DFT results

formula & space group & system & theory & remark & result \\
\hline
Zr2Ti3N5 & C2/m & (100) surface, 4.5 Å film & DFT-PBE & - & calculated band gap Eg 0.00 eV \\
YNi5 & P6/mmm & - & DFT-PBEsol & - & average DOS within approximately ±0.4 eV of the Fermi level 1.084 states/eV per atom; spin polarization around the Fermi energy -30.11 %; maximum spin magnetic moment on a single atom 0.379 μ_B \\
Al2NP & R3m & Ge_P defect, 25% Ge & DFT-PBE & doubtful & total spin moment ms of the cell 0.162 μ_B; maximum spin magnetic moment on a single atom 0.036 μ_B \\
alpha-Al2O3 & R-3c & neutral Va_Al defect, 40-atom cell, O-rich & SevenNet-l3i5 (machine-learned potential) & - & defect formation enthalpy ΔHf 3.85 eV \\
L12 Fe3Pd(111) & Pm-3m & 8.6 Å film & revPBE & - & average DOS within approximately ±0.2 eV of the Fermi level 1.238 states/eV per atom; spin polarization around the Fermi energy -74.64 %; maximum spin magnetic moment on a single atom 2.910 μ_B \\
sodium cobalt oxide (NaCoO2) & Pmmn & (010)-oriented surface, 6.5 Å film & DFT-PBEsol & - & mean nearest-neighbour distance 1.989 angstrom; slab thickness between the outermost nuclei 4.806 angstrom; separation of the closest pair of atoms 1.859 angstrom \\
intermetallic RuCo5Al6 & P4/mmm & Fe_Co defect (site 1 of 3), 1 in 10 & DFT-PBE & - & a 4.079 angstrom; unit-cell parameter c 8.633 angstrom; average distance from the dopant site to its 8 nearest neighbors 2.473 angstrom; relative change in volume per atom 0.086 % \\
D019 Ir3W(0001) & P63/mmc & 6.6 Å film & DFT-PBEsol & - & surface energy per unit area 2.92 J/m2 \\